DFT results

1. low quartz (silica), Naᵢ-Ge_Si, net spin 0 μB at charge +1 and 1 μB at charge 0, in a metastable form at charge +1: DD-r2SCAN (remark: one charge is never the lowest (negative U); such values missed their lab check) lattice relaxation energy in charge state +1, starting from the relaxed structure of charge state 0 3.17 eV
2. bcc Mo Σ11 (332)[1-10] symmetric tilt grain boundary containing Ni, one solute atom per 0.93 nm²: RPBE (remark: the same calculation in r2SCAN missed its lab check) E_seg,min (from a bulk Mo substitutional site, negative if bound) -1.30 eV
3. 4H-silicon carbide, Si_C-O_C, 4H polytype, charge +1, spin 1/2, on the hexagonal site of C and the quasi-cubic site of C, about Cs symmetry, nucleus: O with 3 Si at 1.78 to 1.81 Å, part of the defect, 2.7 Å from the atom with the most spin: r2SCAN on HSE06 geometries (remark: this charge is never the stable one; in a test radical the isotropic part was over 25% off the all-electron value) a_iso(¹⁷O) -141 MHz, ¹⁷O anisotropic HFCC A_aniso (A∥ = A_iso + 2A_aniso) -9.01 MHz
4. amorphous In-Ga mixed oxide with a molar In-to-Ga ratio of 1:2, Ga atom (bonded to 4 O; 3.93 Å from the defect) at interstitial H (charge -1; as a hydroxyl; nearest metals Ga at 2.4 Å, Ga at 2.6 Å, In at 2.6 Å, Ga at 2.7 Å and In at 3.0 Å): DFT (r2SCAN) (remark: such values missed their lab check; a learned potential made the glass; metals trap two of the electrons, and in HSE06 such forms are almost never as stable as charge +1) C_Q (e²qQ/h) of ⁷¹Ga 18.9 MHz, electric-field-gradient (EFG) asymmetry η 0.22